DFT results

1. MgZn2O3 (P3m1), N substituting for O (next to 3 Mg and 1 Zn), 16.7% N: r2SCAN unit cell dimension a 3.222 Å, lattice constant c 8.030 Å, ⟨d⟩ from the doped site to its 4 NNs 2.023 Å, volumetric strain based on volume per atom 1.567 %
2. ordered Na0.5Li0.5I3O8 (P-4): PBE highest phonon frequency at q = 0 for the cell used in the calculation 783.4 cm^-1
3. SiO2 (C2221), (110) surface, 8.8 Å film: r2SCAN average nearest-neighbor distance 1.591 Å, z_max − z_min of the slab's atomic positions 6.434 Å, shortest nearest-neighbor distance 1.528 Å
4. ordered Cd0.5Hg0.5InAlO4 (Pm): PBE electron effective mass 0.18 mₑ
5. ordered MgSe0.25Te0.75 (P3m1), (11-20) surface, 9.0 Å film: PBE average nearest-neighbor distance 2.679 Å, z_max − z_min of the slab's atomic positions 7.390 Å, shortest nearest-neighbor distance 2.501 Å
6. FeTa2O6 (P42/mnm), (100) surface, 7.2 Å film: AM05 (remark: doubtful: it includes the strain energy of another functional's geometry) surface energy γ 1.09 J/m2
7. MnCoNi6 (P4/mmm), neutral Ni vacancy (next to 4 Co and 8 Ni), 32-atom cell: PBEsol density of electronic states g(E) within roughly 0.4 eV on either side of the Fermi level 1.206 states/eV per atom, near-E_F spin polarization -43.19 %, total spin moment per cell 34.67 μB, largest on-site spin moment 3.256 μB
8. ScAlO3 (C2/m): PBEsol calculated E_gap 4.01 eV
9. ordered Mg0.5Zn0.5O (P3m1): PBEsol elastic constant C44 43.06 GPa, Poisson's ratio ν_H in the Hill approximation 0.352, longitudinal sound velocity v_l (polycrystalline) 6.634 km/s, transverse sound velocity v_t of the polycrystalline aggregate 3.167 km/s, Debye temperature from elastic constants 465.5 K
10. rock-salt LuS: PET-OMAD-S (machine-learned potential) bulk modulus B_0 117 GPa
11. PdAuSn8 (C222), (010) surface, 17.3 Å film: MACE-MPA-0 (machine-learned potential) surface energy γ 0.35 J/m2
12. Hf2ZrCN2 (Pm): PET-OMat-S (machine-learned potential) G_H 156.2 GPa, E_Hill 384.9 GPa, highest phonon frequency at q = 0 for the cell used in the calculation 616.2 cm^-1, Hf2ZrN3–Hf2ZrC3 mixing energy (P2/m endmembers as reference) -41.14 meV/atom, Poisson's ratio ν_H in the Hill approximation 0.233, longitudinal sound velocity v_l (polycrystalline) 6.341 km/s
13. CdSb (Pbca), (010) surface, 8.3 Å film: r2SCAN calculated E_g^dir 1.159 eV
14. PbSnTe2, (110)-oriented film, about 10 Å thick ({100} on the underlying cubic axes): PBEsol E_vac − E_VBM 4.09 eV
15. BN (P-6m2), sheet, 3 layers: LDA E_vac − E_CBM 1.87 eV; vs measured: BN (cubic, F-43m): electron affinity = -0.3 eV
16. MoPI (P63mc): LDA density of electronic states g(E) within roughly 0.2 eV on either side of the Fermi level 0.297 states/eV per atom